YGaN2 in P3m1, no. 156
functional: PET-OMat-S (machine-learned potential)
remark: without LO-TO splitting
maximum zone-center phonon frequency (no LO-TO splitting): 600 cm⁻¹

SnSi2 in I41/amd, no. 141, (001) biaxial strain, ε = -0.75%
functional: PET-OMat-S (machine-learned potential)
average κ_L at 300 K: 35.95 W m-1 K-1
κ_ph(300 K) perpendicular to the c axis: 41.49 W m-1 K-1
lattice thermal conductivity parallel to c (300 K): 24.89 W m-1 K-1
κ_l,avg (300 K, no isotope scattering): 40.54 W m-1 K-1

TiAuAl in F-43m, no. 216
functional: BEEF-vdW
atomic volume: 19.2 Å³/atom

TiMoP in Pmmn, no. 59
functional: HSE06
calculated E_g: 0.00 eV

K2PbSnCl6 in R3, no. 146
functional: r2SCAN+rVV10+SOC
atomic volume: 31.4 Å³/atom

CaMg2H6 in P4/mmm, no. 123
functional: LAK
electron effective mass m*: 0.51 m₀

Ca2ScTaO6 in P4/mmm
functional: HSE06
remark: without LO-TO splitting
maximum zone-center phonon frequency (no LO-TO splitting): 903 cm⁻¹

Ti3WAl2 in P-3m1, no. 164
functional: EAM (force field)
atomic volume: 17.7 Å³/atom